DFT results

a free-standing (110) film of 3 cation layers cut from α-PbO2-type (Pbcn) SnO2, indexed on a 4.7 × 5.7 × 5.2 Å cell, bare | r2SCAN+rVV10 (remark: the same calculation in HSE06 missed its lab check; the k-mesh can miss a band edge) | depth of the bulk valence band maximum below the average of the two surface vacuum levels 7.91 eV
SiMe3(NEt2) adsorbed on TiN(111), with a full layer of O in the places of the next N, coverage 1.08 per nm², intact | r2SCAN+rVV10 (remark: an idealized termination; a bond of the surface opens) | distortion energy of the surface on adsorption 1.49 eV | adsorbate contribution to the deformation energy 0.37 eV | interaction energy of the deformed adsorbate and surface -3.07 eV | nonlocal dispersion component of E_ads -0.57 eV
B3-type GaN with cation-site occupancies of 16.7% Zn and 16.7% Hf, stress-free, one quasi-random Ga32Zn8Hf8N48 cell | HSE06 on r2SCAN+rVV10 geometries (remark: not checked against measurements) | relative energy (wurtzite phase = 0) 17.0 meV per formula unit
interstitial oxygen in amorphous gallium zinc oxide (Ga:Zn = 1:2), at a site where it rests at charge 0 as a peroxide ion, with O bonded to Zn at 1.97 Å, Zn at 2.04 Å, Zn at 2.20 Å, and O bonded to Zn at 2.01 Å, Ga at 2.20 Å, Zn at 2.50 Å | HSE06 (relaxed in HSE06) (remark: a learned potential made the glass; not checked against measurements, and a related check on crystals missed; one site in one model) | (0/−1) charge transition level below the CBM 0.64 eV | acceptor ionization energy (0/−1) 2.19 eV
H3PO4 + Zr(OH)3(OHf(OH)3) → P(O)(OH)2(OHf(OH)3) + Zr(OH)4 (in aqueous solution), undissociated molecules at 1 mol/L in pure water, no explicit solvent | PBE0-D3(BJ)/SMD//B3LYP-D4 (remark: checked against only a few measurements) | change in Gibbs energy on reaction at 25 °C -21.6 kJ mol⁻¹
C2H6 on the (0001) surface of θ-TaN with a full NH layer in the positions of the next N, coverage 1.12 per nm², intact | r2SCAN+rVV10 (remark: an idealized termination) | Q_Bader(adsorbate), net -0.01 e | change in surface work function due to the adsorbate 0.01 eV
reaction Rh(acac)(CO)2* + O* → Rh(CH3C(O)CHC(CH2)O)(CO)2* + OH* on Rh(111) precovered with 5.1 O per nm², 1.57 nm² cell, acac: acetylacetonate | harmonic transition-state theory on optB88-vdW//rev-vdW-DF2 (remark: the same calculation in rev-vdW-DF2 missed its lab check on clean surfaces' barriers; may be too fast, as any rise to the separated fragments isn't counted) | base-10 logarithm of the per-site forward rate constant in s⁻¹ at 200 °C and unit coverages 2.5 | base-10 logarithm of the per-site forward rate constant in s⁻¹ at 300 °C and unit coverages 4.2 | base-10 logarithm of the per-site forward rate constant in s⁻¹ at 400 °C and unit coverages 5.4
a-SiO2 with a surface OH coverage of 4.1 per nm², reaction O-H* + SiMe2Cl2 → O-SiMe2Cl* + HCl (SiMe2Cl2 = dichlorodimethylsilane), 1.45 nm² cell | r2SCAN+rVV10 (remark: not checked against measurements; one patch of a glass that a learned potential made; the reference surface relaxed to a lower form; the slab has a lower form) | reaction energy from the separated reactants to the adsorbed products -0.63 eV | overall energy change of reaction from isolated reactants to isolated products -0.33 eV | desorption energy of the gaseous by-product 0.30 eV
bare Cu(111) vs. a-SiO2 (4.1 OH/nm²), initial uptake of TaCl5 after the inhibitor aniline (100 Pa; a full layer wherever it stays), precursor at 10 Pa | transition-state theory on r2SCAN+rVV10 (no better than guessing on published processes) (remark: this method missed its lab check on sticking probabilities; first steps on ideal surfaces, not a film's selectivity; one patch of a glass that a learned potential made; the limits are for a further step that takes 1 s or no time; the slab has a lower form; this approach missed its lab check on selectivity) | log10 uptake-rate ratio, Cu(111) over SiO2, at 400 °C (lower bound) -2.0 | log10 uptake-rate ratio, Cu(111) over SiO2, at 550 °C (lower bound) -4.4 | log10(uptake rate on Cu(111) / uptake rate on SiO2) at 400 °C, upper limit 0.2 | log10(uptake rate on Cu(111) / uptake rate on SiO2) at 550 °C, upper limit 0.4
amorphous oxide with a metal composition of In:Ga:Zn = 4:1:1, O atom (bonded to 3 In; 3.92 Å from the defect) at interstitial H (charge +1; as a hydroxyl; nearest metals Ga at 2.5 Å, In at 2.5 Å, In at 2.5 Å, Zn at 2.7 Å and In at 3.3 Å) | r²SCAN (remark: not checked against measurements; a learned potential made the glass; without the cell's charged background, about 0.2 eV higher per unit of positive charge; with the core hole its sign may differ) | initial-state O 1s core-level binding energy shift relative to the O average in the defect-free film -0.35 eV | defect-induced initial-state shift in the O 1s binding energy of the same atom 0.05 eV
elementary step CH3C(C)CCH2* + * → CH3CC* + CH2C* on Ru(0001) | rev-vdW-DF2 (remark: not checked against measurements) | reaction energy for separately adsorbed reactants and products -0.16 eV
pseudomorphic Pd on Re(0001) | RPBE (remark: the same calculation in r2SCAN+rVV10 missed its lab check on wetting; this method wrongly makes the bulk metal magnetic) | formation energy per atom of monolayer 1 relative to the unstrained bulk metal (negative = wetting) -0.60 eV | ΔE_f (ML 2) per atom vs. unstrained bulk metal -0.12 eV | ΔE_f (ML 3) per atom vs. unstrained bulk metal 0.10 eV | first-monolayer wetting energy per unit area relative to the bulk metal (negative = wetting) -1.44 J/m^2
gas-phase reaction Ru(C2H5)Cp(CO)2 + Si(OH)(OSiH3)3 → RuCp(OH)(CO)2 + Si(OSiH3)3(CH2CH3), second reactant: a molecular model of a lone silanol; surface modeled: silica | PW6B95-D3(BJ)//ωB97X-D3(BJ) (remark: not checked against measurements) | enthalpy of activation at 298 K (singlet pathway, from separated reactants) 212.9 kJ mol⁻¹
O-vacancy defect in an a-In-Zn-O film composition of In:Zn = 5:1 (atomic), 174-atom sample no. 6, Fermi level at the conduction band minimum, against ½O2 | DD-PBE0 (remark: a learned potential made the glass; not checked against measurements) | E_form,min + E_mig (long-range), charge +2 3.11 eV
Ta3N5 in Cmcm, interstitial Cu, in the growth that favours it most, with chemical potentials relative to the elements of 0 eV for Cu | r2SCAN with HSE06 band edges (remark: a lower state may be missing; not checked against measurements) | formation energy (charge +3, Fermi level at VBM) -1.67 eV | formation energy (charge +2, Fermi level at VBM) -1.34 eV | formation energy (charge +1, Fermi level at VBM) -0.77 eV | formation energy (E_F = E_g/2) 0.37 eV
InGaZnO4 in P2/m, Zn on In's site, Ga and Zn ordered in rows, charge 0, spin 1/2, on the In site with 6 O at a mean 2.19 Å, about C2h symmetry, nucleus: Zn with 6 O at 2.04 to 2.29 Å, part of the defect, 2.04 Å from the atom with the most spin | PBEsol on HSE06 geometries (remark: the isotropic part lacks core polarization) | isotropic hyperfine coupling constant of ⁶⁷Zn -32.3 MHz | ⁶⁷Zn anisotropic hyperfine constant b (A∥ = a + 2b) -12.0 MHz
chlorine-passivated silicon (001) 2×1 surface with one buried Ge atom just under the reaction site, reaction SiCl2(g) + Cl* → SiCl3* (insertion in a surface bond) at a surface Si atom, 2.36 nm² cell | transition-state theory on RPBE//r2SCAN+rVV10 (remark: not checked against measurements) | log₁₀ of the rate of crossing the barrier from the gas, per free site, in s⁻¹, at p = 1 Torr and T = 400 °C -6.9 | log₁₀ of the rate of crossing the barrier from the gas, per free site, in s⁻¹, at p = 1 Torr and T = 600 °C -5.0 | log₁₀ of the rate of crossing the barrier from the gas, per free site, in s⁻¹, at p = 1 Torr and T = 800 °C -3.7 | log₁₀ of the rate of crossing the barrier from the gas, per free site, in s⁻¹, at p = 1 Torr and T = 1000 °C -2.8
dissociative electron capture by gaseous PH2 to give PH + H⁻ | r2SCAN-D4//ωB97X-D3(BJ) (remark: not checked against measurements) | thermochemical threshold at 0 K 2.57 eV
substrate-free Hf0.5Zr0.5O2 film 4 cation layers thick, cut parallel to the (110) plane of the non-polar Pbcn crystal, indexed on a 5.0 × 5.7 × 5.2 Å cell, Hf and Zr in alternate planes, bare | r2SCAN+rVV10 (remark: not checked against measurements) | mean interplanar spacing of cation planes 1 and 2 over both film surfaces, indexed from each surface inwards 3.718 Å | mean interplanar spacing of cation planes 2 and 3 over both film surfaces, indexed from each surface inwards 3.713 Å
PZT 50/50 in #160, Ge substituting for Zr (GeZr) | DD-RSH-CAM (remark: this charge state isn't settled) | minimum Ge–O interatomic distance in charge state -2 1.88 Å | displacement of Ge from the lattice site in charge state -2 0.37 Å
vacancy on an O site in a stack of amorphous HfO2 with Ti3AlC(001) electrodes on both sides, 3.8 Å from the electrode's outer plane at interface 1, in the amorphous HfO2, at a site bonded to 4 Hf, 7.2×10¹³ per cm² | HSE06 (remark: one site in one model; includes a false magnetism of the electrode; only its sign was checked against measurements) | electron barrier shift (positive for an increase in effective work function) 0.02 eV
Co(0001) (clean surface), MoO2Cl2 adsorbed on a full inhibitor layer of 3-hexyne (bound by hexyne → C6H9* + ½ H2; 3.4 per nm²), less one molecule per cell,, 1.47 nm² cell | r2SCAN+rVV10 (remark: not checked against measurements; the reference layer relaxed to a lower form) | molecular ΔE_ads (negative for binding) -2.71 eV
V_O–H complex near the a-Al2O3/a-InGaZnO4 interface, 1.4 Å into the amorphous Al2O3 from interface 2 | r²SCAN (remark: one site in one model; a nearby site is lower; a lower state of another sort isn't counted; a lower structure may be missing; the passivant doesn't stay bonded at the defect; includes a wider rearrangement of the stack; its depth differs with its charge; not checked against measurements) | E_b(H) referenced to H interstitial 5.2 Å inside a-Al2O3, bound > 0, E_F = E_V of a-InGaZnO4 -0.22 eV | H binding energy relative to interstitial H 5.2 Å into a-Al2O3, positive if bound, E_F at midgap of a-InGaZnO4 -0.22 eV | E_B, positive when bound, relative to interstitial H 5.2 Å deep in amorphous Al2O3, E_F = E_CBM of amorphous InGaZnO4 -0.22 eV
Cu(111) (clean surface), reaction Hf(NMe2)4 → Hf(NMe2)3* + NMe2* (Hf(NMe2)4 = tetrakis(dimethylamido)hafnium) at a full inhibitor layer of pivalic acid (bound by tBuCOOH → C5H9O2* + ½ H2; 3.4 per nm²), 1.48 nm² cell, gas at 10 Pa | transition-state theory on rev-vdW-DF2//r2SCAN+rVV10 (remark: not checked against measurements; a higher saddle may lie on the way; an unconfirmed saddle; the inhibitors move aside, over an unknown barrier; with estimated vibrations) | common logarithm of the forward reaction rate coefficient (per second, from the adsorbed state) at 250 °C -17.5